- strontium zinc cobalt oxide Sr2ZnCoO4 (space group P63/mmc): r2SCAN+U volume 18 Å3/atom